Calculated properties

## Sn₂GeSi (space group C2, no. 5), +1.2% uniaxial strain parallel to [100]
LAK results
strain energy per atom: 1.260 meV/atom
σ (uniaxial, tension positive): 1.141 GPa